First-principles data

ordered Sc0.75In0.25N (space group No. 139), silicon substitutional on indium, on 1 of 4 sublattice sites
functional: DFT (PBEsol)
remark: doubtful
substitutional energy: -0.83 eV

ordered Hf2Se0.5S0.5 (space group No. 187), chlorine substitutional on sulfur, on 1 of 4 sublattice sites
functional: MS-PBEl
remark: doubtful: it includes the strain energy of another functional's geometry
substitutional energy: 2.04 eV

lithium indium diselenide (space group No. 141), tellurium substitutional on selenium, on 1 of 16 sublattice sites
functional: r2SCAN+rVV10
substitutional energy: 0.84 eV

Zr2MoGe2 (space group No. 127), titanium substitutional on zirconium, on 1 of 12 sublattice sites
functional: HSE06 hybrid DFT
substitutional energy: 0.62 eV

TiAl7 (space group No. 12), niobium substitutional on titanium, on 1 of 9 sublattice sites
functional: r2SCAN meta-GGA
substitutional energy: 0.11 eV

Tl2Pt2O7 (space group Fd-3m), Ge substituting for Tl, 1 in 8
functional: DFT (PBEsol)
substitutional energy: -0.58 eV

ordered In0.75Ga0.25Sb (space group No. 5), tellurium substitutional on antimony (site 1 of 2), on 1 of 12 sublattice sites
functional: DFT (PBEsol)
substitutional energy: -0.26 eV

ordered Cd0.5Zn0.5Te (space group No. 160), copper substitutional on zinc, on 1 of 7 sublattice sites
functional: PET-OMat-S (machine-learned potential)
substitutional energy: 0.91 eV

GaAlNP (space group No. 26), carbon substitutional on nitrogen, on 1 of 8 sublattice sites
functional: r2SCAN+D4
substitutional energy: 2.78 eV

K2YSbSe4 (space group No. 10), nitrogen substitutional on selenium (next to 1 Sb and 2 Y), on 1 of 16 sublattice sites
functional: DFT-LDA
remark: doubtful: it includes the strain energy of another functional's geometry
substitutional energy: 2.52 eV

Nb2C (space group P-3m1), Zr substituting for Nb, 1 in 18
functional: r2SCAN+rVV10
substitutional energy: -0.02 eV

Mg3Cd3S5Te (space group No. 8), arsenic substitutional on sulfur (site 3 of 5), on 1 of 15 sublattice sites
functional: PET-OMat-S (machine-learned potential)
substitutional energy: 1.71 eV